r2SCAN predicts that tetragonal CrWTa2 [P4/mmm] has an unscreened free-electron (Drude) plasma energy of 6.20 eV, an unscreened plasma energy (minimum over polarisation directions) of 5.04 eV, a lowest volume plasmon energy E_p of 22.99 eV, a solar-weighted absorptance of an optically thick sample of 38 %, a luminous transmittance of a 10 nm thick film of 22 % and a hyperbolic bandwidth of 0.00 eV.
r2SCAN gives rhombohedral AlPd6 [R-3m] a 4d-projected local density of states at the Fermi level per eV per palladium atom of 0.81 and a 3p-projected local density of states at the Fermi level per eV per aluminum atom of 0.24.
r²SCAN+rVV10 predicts that orthorhombic ZrI2Br [Cmcm] has a 4d-projected local density of states at the Fermi level per eV per zirconium atom of 0.42, a 5p-projected local density of states at the Fermi level per eV per iodine atom of 0.042 and a 4p-projected local density of states at the Fermi level per eV per bromine atom of 0.020.
r2SCAN predicts that monoclinic Ag2Pd2Mg [C2/m] has a calculated energy band gap of 0.00 eV.
r²SCAN+rVV10 predicts that monoclinic Ga3PTe3 [Cm] has a ratio of bulk to shear moduli (K/G) of 1.61, a P-wave velocity V_P of 3.97 km/s, a transverse sound velocity of 2.31 km/s, an average sound velocity of 2.57 km/s, a Θ_D of 254 K and a κ_ph,min of 0.53 W/mK.
r2SCAN predicts that tetragonal CuNi3Sr2P4 [P-4m2] has a volume of 15.7 Å³/atom.
r2SCAN gives monoclinic ScVO8Se2 [P21/c] a density-of-states mass of conduction electrons of 15 mₑ, an electron effective density of states (Nc) at 300 K of 1.4e+21 cm⁻³, an energy separation between the two lowest conduction bands of 0.00 eV, a m_h of 3.0 mₑ, a hole DOS effective mass of 3.1 mₑ and a hole effective density of states (Nv) at 300 K of 1.4e+20 cm⁻³.
r²SCAN+U predicts that WOF3 [P212121] has a shear modulus of 26.8 GPa, a Young modulus of 64.7 GPa, a lateral contraction ratio ν of 0.21, a ρ of 6.52 g cm⁻³, a bulk modulus (K) of 33.7 GPa and a universal anisotropy index A^U of 0.99.
r²SCAN+rVV10 gives Rb4LiCe3Se8 [R-3m] a 5d-projected local density of states at the Fermi level per eV per cerium atom of 0.005, a 4f-projected local density of states at the Fermi level per eV per cerium atom of 4.89 and a 4p-projected local density of states at the Fermi level per eV per selenium atom of 0.004.
r2SCAN predicts that Ag2GeS3 [P21/c] has an occupied S 3p band center relative to the valence band maximum of -3.06 eV.
r2SCAN predicts that hexagonal Sr3RuC3N3 [P63/m] has a shear modulus of 16.2 GPa, a Young modulus of 44.7 GPa, a lateral contraction ratio ν of 0.38, a ρ of 3.94 g cm⁻³, a bulk modulus (K) of 61.9 GPa and a universal anisotropy index A^U of 2.7.
r2SCAN gives tetragonal CuPt4Sr2Ge3 [P-4m2] a formation energy per atom of -0.78 eV atom⁻¹.